- the gas-phase reaction AsH2Et → AsH + C2H6: CCSD(T)//PBE0-D3(BJ) (remark: not checked against measurements; the products need a change of spin) one-step activation enthalpy at 298 K 202.4 kJ/mol
- reduced-density amorphous InGaZnO4 (ρ = 5.24 g cm⁻³), Ga atom (neighbours O at 1.85, 1.86, 1.88 and 1.91 Å; nearest metal Ga at 3.00 Å; 4.52 Å from the defect) at an O vacancy (charge +1; the missing O was bonded to 2 Ga and 1 Zn; nearest metals Ga at 1.6 Å, Ga at 1.8 Å, Zn at 2.0 Å, Zn at 3.1 Å and Ga at 3.7 Å): r2SCAN meta-GGA (remark: not checked against measurements; a learned potential made the glass; this method's Ga and In couplings were 30 to 70% too small in two measured radicals; the isotropic part lacks core polarization; this form is never the stable one in HSE06) isotropic hyperfine parameter for ⁶⁹Ga 53.9 MHz, smallest-magnitude ⁶⁹Ga A-tensor principal value 49.8 MHz, principal value of A(⁶⁹Ga) with the second-largest magnitude 50.4 MHz, principal ⁶⁹Ga HFCC (largest in magnitude) 61.6 MHz
- adsorbed H2 on Rh(211) (cyclopentadienyl precoverage 2.2 nm⁻²), slab cell with a surface area of 1.78 nm²: r2SCAN+rVV10//rev-vdW-DF2 (remark: the same calculation in rev-vdW-DF2 missed its lab check on clean surfaces; the layer rearranges into a higher form than its reference, and a lower one may exist; it may split as it lands; the slab's lower magnetic state isn't used; the clean surface's cell may differ in width) weakening of adsorption relative to the clean surface (positive if weaker) 0.44 eV
- amorphous SiO2 with 4.1 OH per nm², reaction FC6H4NH2 → C6H5FN* + H* (by N-H scission, opening one of the surface's Si-O bonds), 1.45 nm² cell, gas at 10 Pa: transition-state theory on r2SCAN+rVV10 (remark: this method missed its lab check on sticking probabilities; one patch of a glass that a learned potential made; the product can fall back, so it assumes a further step that takes 1 s; the slab has a lower form; with estimated vibrations) lg(r_net / s⁻¹) per site, competing pathways excluded, T = 150 °C -10.2, lg(r_net / s⁻¹) per site, competing pathways excluded, T = 250 °C -10.0, lg(r_net / s⁻¹) per site, competing pathways excluded, T = 350 °C -10.7, lg(r_net / s⁻¹) per site, competing pathways excluded, T = 450 °C -11.3
- gas-phase ion-pair formation e⁻ + PH(OMe) → PH⁻ + OCH3⁺ (rearranged) + e⁻: ωB97M-V//ωB97X-D3(BJ) (remark: not checked against measurements) thermodynamic energy threshold E_thr at 0 K 9.52 eV
- HF attack on a Si(NH2)3-NHSi(CH3)3 cluster representing SiCN with Si–N bond rupture in aqueous medium, microsolvated by 3 extra waters, 1 mol/L etchant, associative route: ωB97M-V/SMD//B3LYP-D4 (remark: this method missed its lab check; probably overstates the barrier, as another protonated group would leave first; ωB97M-V's Si-N barriers are far below those from measured etch rates) overall free-energy barrier ΔG‡ (25 °C, largest climb from the reactants or any earlier minimum) 54.7 kJ/mol, log10 of the pseudo-first-order Eyring rate constant per bond in s⁻¹ at 25 °C and 1 mol/L etchant 3.2
- H interstitial in amorphous In-Ga-O (In:Ga = 2:1), 180-atom model no. 3: HISS (remark: a learned potential made the glass; not checked against measurements) (+1/-1) transition level below the conduction band minimum (most stable site for each charge state, hydride only for charge -1) -0.89 eV, EC − ε(+1/-1) with each charge state at its lowest-energy site -0.46 eV
- Si dangling bond back-bonded to three Si atoms near the HfO2/Si(001) interface, depth 0.6 Å in the Si, upper (001) face against HfO2, interface 1: TASK (remark: one site in one model; one charge is only metastable; a nearby site is lower; a lower state of another sort isn't counted; the same calculation in HSE06 failed its lab check) ε(+1/0) − E_VBM, Si -0.21 eV